First-principles data

| crystal | space group | case | method | remark | DOS near E_F (about ±0.4 eV) [states/eV per atom] |
|---|---|---|---|---|---|
| HfZr2NbO8 | P-4m2 | +1.5% (001) biaxial strain, out-of-plane dimension fixed | LDA | doubtful: the average over energy may be far from the value at the Fermi level itself, and can even change the other way | 0.253 |